Within r²SCAN+rVV10, polar orthorhombic (Pca21) Hf0.5Zr0.5O2 with Ho on 6.25% of the cation sites and compensating vacancies on 1.56% of the O sites (stress-free, one quasi-random Hf15Zr15Ho2O63 cell) is found to have an effective coordination number of Ho of 6.4, a mean bond length of Ho of 2.258 Å, an effective coordination number of Hf of 6.7, a mean bond length of Hf of 2.131 Å, an effective coordination number of Zr of 6.6 and a mean bond length of Zr of 2.142 Å.